Compound, Symmetry, Case, Method, Remark, Result
Ag3Pt4W, I4/mmm, -, EAM (force field), -, lowest optical phonon at the zone centre (negative if imaginary) 66.82 cm⁻¹
NbZnLaBaO6, P1, -2% [001] uniaxial strain, GGA-PBEsol, -, computed band gap 3.18 eV
CuNi6Ti5, Immm, -, BEEF-vdW, -, density of states within about 0.4 eV of the Fermi level 1.064 states/eV per atom
Sr2NiO4, Fd-3m, -, GGA-PBEsol, -, lattice constant a 9.455 Å; density 4.682 g/cm³; mean distance to the nearest neighbour 2.031 Å
CsGeH, P2_1/m, -, PET-MAD-S 1.6 (machine-learned potential), -, bulk modulus 13 GPa
CaS2C2O6F6, R-3, "+2.4% biaxial strain in the (0001) plane, other dimensions held", HSE06+D3(BJ), -, computed band gap 8.51 eV
Li2C2N2SeS, P1, P1 atomic arrangement with 67% mixed pairs, r²SCAN, doubtful: the cell isn't fully relaxed, hole mass (harmonic mean over directions) 1.472 m_e; energy relative to the Pm order -0.410 meV/atom
Cd4MgS4Se, Imm2, -, HSE, -, computed smallest direct gap 2.270 eV
ZrRh6Al, P4/mmm, +1% biaxial strain in the (001) plane, r²SCAN, -, strain normal to the (001) plane -1.151 %
CoPt3, Cmmm, -, LDA, -, formation energy -0.01 eV/atom
IrCo2, I4/mcm, -, MS-PBEl, -, density of states within about 0.2 eV of the Fermi level 0.920 states/eV per atom; spin polarisation near the Fermi level -23.18 %; largest spin moment on one atom 1.887 μB
AgBC4N4, P-43m, +1.6% biaxial strain in the (001) plane, HSE, -, onset of strong absorption (10 per μm) 6.129 eV; reflectance at 589 nm 4.612 %; refractive index at 589 nm 1.547; extinction coefficient at 589 nm 0.000; refractive index at 193 nm 1.909; extinction coefficient at 193 nm 0.457